Q: What does vdW-DF3-opt2 give for La4 N2 O1(11-20) (R-3m) (9.1 Å film)?
A: The near-Fermi-level density of states (DOS, window half-width ≈ 0.2 eV) is 0.597 states/eV per atom.